Simulation summary

Ni4Zn (space group I4/m), (110) surface plane, 11.7 Å thick film by HSE06 hybrid DFT (remark: doubtful: the cells may be in different spin or electronic states, so their differences needn't come from the stated change) → density of states within about 0.2 eV of the Fermi energy 0.276 states/eV per atom, spin polarization near the Fermi level -3.45 %, highest spin moment of any atom 0.976 Bohr magnetons
Sr3Ti2O6 (space group I4/mmm), (101) surface plane, 3.8 Å thick film by AM05 → density of states within about 0.2 eV of the Fermi energy 1.097 states/eV per atom
RhCo, thin (110)-oriented layer, t_film ≈ 9 Å, surface ∥ parent {100}_cubic by HISS → density of states within about 0.2 eV of the Fermi energy 0.264 states/eV per atom, spin polarization near the Fermi level -44.35 %, highest spin moment of any atom 2.479 Bohr magnetons
ScPt2In, thin (110)-oriented layer, ~7 Å thick, outermost In replaced by Sn by v2-sregTM (remark: doubtful) → density of states within about 0.2 eV of the Fermi energy 0.431 states/eV per atom